DFT results

When Zr substituting for Hf (Zr_{Hf}) in Hf2FeIr2CuGa2 (P-4m2, No. 115) (12.5% Zr doping) is calculated with PBEsol, the a is 4.297 Å, the lattice parameter c is 6.395 Å, the average bond length at the dopant site (8 nearest neighbors) is 2.692 Å and the relative change in volume per atom is 0.274 %. We ran LDA on Ba3Ag3Al2CdGe6 (F222) and found that its density of states N(E) averaged over approximately E_F ± 0.4 eV is 0.298 states/eV per atom. We ran r2SCAN on Y5HfP6 (C2/m, No. 12) and found that its separation of the closest pair of atoms is 2.699 Å. We ran HSE06 on Ir3RhIn4(100) surface (I4/mmm, No. 139) (slab thickness = 9.1 Å) (remark: doubtful: it includes the strain energy of another functional's geometry) and found that its surface energy γ is 1.23 J m-2. We ran HSE06 on S substituting for O (S_{O}) (3-fold site) in K3NaMo2O8 (P-3m1, No. 164) (1 out of 24) and found that its computed maximum gap around the Fermi energy is 4.847 eV and its computed gap between the highest occupied and lowest unoccupied levels is 4.847 eV. We ran HSE06 on the (010) surface of AuAgSn2 (P21/m) (6.5 Å film) (remark: doubtful: it includes the strain energy of another functional's geometry) and found that its surface energy γ is 0.58 J m-2. We ran PBEsol on Cd substituting for Au (Cd_{Au}) in BaMg2Au (R3m, No. 160) (1 out of 8) (remark: doubtful) and found that its energy of substitution is 1.14 eV. We ran PBEsol on SrH2PbO2Br2 (Cm, No. 8) and found that its V/N is 18.9 Å³/atom. When TaNb3Mo4 (P2/m, No. 10) is calculated with SG4, the V/N is 16.3 Å³/atom. When Zr3NbAl2C2 (P3m1) is calculated with PET-OMAD-S (machine-learned potential), the lowest zone-center optical phonon frequency (negative if imaginary) is 69.21 1/cm. When Ga7NiSb8 (P-4m2, No. 115) (dopants on mutually distant sites) is calculated with PBEsol (remark: doubtful), the binding energy E_b of the defect pair (negative for attraction) is -0.103 eV. We ran LDA on an isolated sheet of AgP2BiSe6 (R-3, No. 148) (layer count 2) and found that its harmonic mean of the directional hole effective masses is 1.014 m_e.